DFT results

We ran r²SCAN+rVV10 on a neutral Ag monovacancy in AgTaS₂ in P6₃/mmc, No. 194 (supercell of 32 atoms) and found that its theoretical E_gap (HOMO-LUMO) is 0.000 eV.
We ran SCAN+rVV10 on Sr substituting for K in KNaHgTe2 in I-4m2 (1 in 9) and found that its theoretical E_gap (HOMO-LUMO) is 0.000 eV.
We ran HSE on β-V₂Cu₃O₈ (remark: not the ground state) and found that its theoretical E_gap (HOMO-LUMO) is 2.583 eV and its largest local magnetic moment (spin contribution) is 0.742 μ_B.
We ran HSE on a neutral F vacancy in BaCoF6 in R-3m (32-atom cell) and found that its theoretical E_gap (HOMO-LUMO) is 1.281 eV, its total spin magnetic moment of the cell is 19 μ_B and its largest local magnetic moment (spin contribution) is 3.605 μ_B.
When In substituting for Pt in Sr3CuPtO6 in C2/c (1 in 4) is calculated with HSE (remark: not the ground state), the theoretical E_gap (HOMO-LUMO) is 0.251 eV, the total spin magnetic moment of the cell is 3 μ_B and the largest local magnetic moment (spin contribution) is 0.677 μ_B.
When a neutral Cl monovacancy in BiTlLi₂Cl₆ in R3̄, No. 148 (supercell of 30 atoms) is calculated with DD-RSH-CAM, the theoretical E_gap (HOMO-LUMO) is 3.062 eV, the total spin magnetic moment of the cell is 1 μ_B and the largest local magnetic moment (spin contribution) is 0.387 μ_B.
We ran GGA-PBEsol on Bi substituting for V in SrVO3 in P21/m (1 in 6) and found that its theoretical E_gap (HOMO-LUMO) is 0.268 eV.
When Sr substituting for Sc (site 1 of 2) in cubic Sc2O3 in Ia-3 (1 in 16) is calculated with HSE, the theoretical E_gap (HOMO-LUMO) is 0.000 eV.